{"formula": "HfZrPb2O6", "sg": "Amm2", "xc": "GGA-PBE", "CBM effective mass [m₀]": 0.35}